Simulation summary

| crystal | symmetry | theory | result | experiment |
|---|---|---|---|---|
| BaTiSe3 | P63/mmc | rev-vdW-DF2 | density 5.53 g/cc; total DOS at the Fermi energy 0.322 per eV per atom | - |
| rhombohedral TiTh2CrN6 | R3 | DFT-r2SCAN | density 8.95 g/cc; formation energy with respect to competing phases 142 meV/atom; atomization energy per atom 6.23 eV atom⁻¹ | - |
| BiB3S6 | P-6c2 | r²SCAN+rVV10 | density 2.99 g/cc; formation energy with respect to competing phases 36 meV/atom; atomization energy per atom 4.43 eV atom⁻¹ | - |
| hexagonal CoNa3C3O3 | P-62m | DFT-r2SCAN | density 2.31 g/cc; formation energy with respect to competing phases 401 meV/atom; atomization energy per atom 4.68 eV atom⁻¹ | - |
| PrB2C2 | P4/mbm | DFT-r2SCAN | density 5.48 g/cc; formation energy with respect to competing phases -97 meV/atom; total DOS at the Fermi energy 0.19 per eV per atom | - |
| tetragonal RuMg3Sc2 | P4/mmm | DFT-r2SCAN | density 3.48 g/cc; formation energy with respect to competing phases -7 meV/atom; atomization energy per atom 3.54 eV atom⁻¹; total DOS at the Fermi energy 0.41 per eV per atom | - |
| tetragonal RuLiAs | P4/nmm | DFT-PBE | density 6.09 g/cc; formation energy with respect to competing phases -70 meV/atom; atomization energy per atom 4.30 eV atom⁻¹; total DOS at the Fermi energy 0.34 per eV per atom | - |
| tetragonal Pt2BiLiO4 | P4/nmm | DFT-r2SCAN | density 10.70 g/cc; formation energy with respect to competing phases -27 meV/atom; atomization energy per atom 4.46 eV atom⁻¹ | - |
| cubic PdLi | Fd-3m | DFT-r2SCAN | density 6.58 g/cc; atomization energy per atom 3.14 eV atom⁻¹; total DOS at the Fermi energy 0.40 per eV per atom | - |
| In3AsSe3 | P3m1 | r²SCAN+rVV10 | density 5.62 g/cc; atomization energy per atom 3.29 eV atom⁻¹ | - |
| K5Br7 | C2/m | r²SCAN+rVV10 | density 2.93 g/cc; formation energy with respect to competing phases 32 meV/atom; atomization energy per atom 2.88 eV atom⁻¹ | - |
| NiRu2Be2Ge | P-3m1 | DFT-r2SCAN | density 8.77 g/cc; formation energy with respect to competing phases 42 meV/atom; atomization energy per atom 5.11 eV atom⁻¹; total DOS at the Fermi energy 0.36 per eV per atom | - |
| orthorhombic TlF | Pmmn | DFT-r2SCAN | density 8.69 g/cc; formation energy with respect to competing phases 62 meV/atom; atomization energy per atom 3.30 eV atom⁻¹ | TlF (Pbcm): density = 8.23 g/cm³ (277 K), cohesive energy = 582 kJ/mol (heats of formation) |
| YbAuAl | Pnma | DFT-r2SCAN | density 10.66 g/cc; formation energy with respect to competing phases -41 meV/atom; atomization energy per atom 3.83 eV atom⁻¹; total DOS at the Fermi energy 0.76 per eV per atom | - |
| WO2I2 | Imm2 | r²SCAN+rVV10 | density 6.36 g/cc; atomization energy per atom 4.75 eV atom⁻¹ | WO2I2 (monoclinic): density = 6.39 g/cm³ (298 K) |
| monoclinic TaBiO4 | C2/c | DFT-r2SCAN | density 9.53 g/cc; formation energy with respect to competing phases 40 meV/atom; atomization energy per atom 5.99 eV atom⁻¹ | TaBiO4 (phase not stated): density = 9.149 g/cm³ (from XRD lattice parameters) |
| orthorhombic BiCaLi | Pnma | r²SCAN+rVV10 | density 5.53 g/cc; formation energy with respect to competing phases -85 meV/atom; atomization energy per atom 3.10 eV atom⁻¹ | - |
| rhombohedral BiAgS2 | R-3m | DFT-r2SCAN | density 7.10 g/cc; formation energy with respect to competing phases 11 meV/atom; atomization energy per atom 3.06 eV atom⁻¹ | BiAgS2 (matildite, P-3m1): density = 6.9 g/cm³ (specific gravity of mineral) |
| trigonal Cr3MgK4O12 | P-3 | DFT-r2SCAN | density 2.67 g/cc; formation energy with respect to competing phases 11 meV/atom; atomization energy per atom 4.66 eV atom⁻¹ | - |
| TlSe-type TlS | - | r²SCAN+rVV10 | density 7.61 g/cc; formation energy with respect to competing phases -1 meV/atom; atomization energy per atom 3.04 eV atom⁻¹ | density = 7.61 g/cm³ (tetragonal) |
| tetragonal AlLiSi | P4/nmm | DFT-r2SCAN | density 1.93 g/cc; atomization energy per atom 3.46 eV atom⁻¹; total DOS at the Fermi energy 0.081 per eV per atom | - |
| LiSrH2Br | P4/nmm | DFT-PBEsol | density 3.22 g/cc | - |
| Hg3PoBr4 | P1 | r²SCAN+rVV10 | density 6.94 g/cc; formation energy with respect to competing phases 44 meV/atom; atomization energy per atom 1.76 eV atom⁻¹ | - |
| orthorhombic PtO2 | Pnma | DFT-r2SCAN | density 11.13 g/cc; formation energy with respect to competing phases 24 meV/atom; atomization energy per atom 4.39 eV atom⁻¹ | PtO2 (P-3m1): density = 10.2 g/cm³ |